DFT results

crystal, system, theory, remark, result
O vacancy with 2 N replacing 2 neighboring O near the a-SiO₂/a-InGaZnO₄ interface (model 2), distance from interface 2 into the amorphous InGaZnO₄: 0.5 Å, HISS, one site in one model; a metastable level in HSE06; involves a charge at which two N have bonded as N2 or its anion; the defect moves or rebonds away from this site; a nearby site is lower; a lower state of another sort isn't counted; includes a wider rearrangement of the stack; an unsure charge correction; the same calculation in HSE06 missed its lab check, (+5/+4) charge transition level above the VBM of amorphous InGaZnO₄ 2.08 eV
Al_Ga near the a-Al₂O₃/a-InGaZnO₄ interface, "2.2 Å from interface 1 in a-InGaZnO₄, coordinated by 5 O", HISS, one site in one model; a metastable level in HSE06; includes a wider rearrangement of the stack; involves a charge at which the stack's own anions bond to each other; the same calculation in HSE06 missed its lab check, (+2/+1) charge transition level above the VBM of amorphous InGaZnO₄ 2.42 eV
V_O with added S near the a-HfO₂/a-InGaZnO₄ interface, distance from interface 1 into the amorphous HfO₂: 5.7 Å, TASK, one site in one model; a metastable level in HSE06; the passivant doesn't stay bonded at the defect; includes a wider rearrangement of the stack; its depth differs with its charge; the same calculation in HSE06 missed its lab check, (+5/+4) charge transition level above the VBM of amorphous InGaZnO₄ 1.53 eV